First-principles data

Within r2SCAN, Fe segregated to the coincidence interface between Cu(111) and Ru(0001) (preferred site, one solute per 0.72 nm², interface cell of 13:12 surface cells, relative rotation 16.1°, strain applied to Ru -2.7% and -2.7%) (remark: an idealized interface, with no sites tried inside the Ru) is found to have a closest Fe-Cu separation at the solute atom of 2.49 Å, a closest Fe-Ru separation at the solute atom of 2.58 Å, a net Bader charge of the Fe solute of 0.45 e, a μ_Hirshfeld(Fe solute) of 2.97 Bohr magnetons and an atomic volume of the Fe solute (Voronoi) of 12.1 Å^3.